DFT results

amorphous Hf2Si2O5N2, reaction Si-O + H2 → Si-H + H-O of one molecule with one Si-O bond, at one 1.63 Å bond picked as typical, with the attacked Si bonded to 1 O and 3 N, and the leaving O to 2 Si at an angle of 132° to the bond / rev-vdW-DF2 on r²SCAN+rVV10 geometries (remark: barely checked against measurements; a learned potential made the glass; probably about 0.2 eV too low, to judge by coupled cluster on molecules; the search is unsure in glasses with a metal; the highest of 2 saddles; the attacked bond doesn't fully break; a higher saddle may lie on the way; the search may have missed a lower form) / energy of the transition state with respect to the separated reactants (free molecule and glass): 2.35 eV / reaction barrier measured from the molecule's most stable state beside the bond: 2.51 eV
β-Si$_3$N$_4$(0001) with surface group densities of 6.0 nm⁻² for NH$_2$ and 6.0 nm⁻² for NH, etch step (*N)SiF3 + HCl(g) + NH3(g) → *NH + NH3(g) + SiClF3(g) (HCl breaking the last Si-N back bond, with NH3 as the proton's relay; once the site has reacted with 2 HF), 1.50 nm² surface cell / RPBE//r²SCAN+rVV10 (remark: r2SCAN+rVV10 missed its lab check on barriers; a higher saddle may lie on the way) / ΔE$_{TS}$ vs. isolated reactants: 0.65 eV / reverse activation barrier with respect to the adsorbed final state: 1.28 eV